When Y4ThN5 (space group C2/m) (spin-orbit: if heavy) is calculated with the Boltzmann equation for a metal (r2SCAN, scaled by Ziman's formula, with PBEsol's spin-orbit correction), the phonon-limited resistivity at 77 K by Ziman's formula in r2SCAN, with any correction for spin-orbit coupling is 1.11 μΩ cm.

We ran r2SCAN+U on FeTiSbO6 (space group P42nm) and found that its largest atomic moment is 4.04 μB, its magnetisation is 0.00 T and its lead of parallel spins over the best other order is -10 meV per magnetic atom.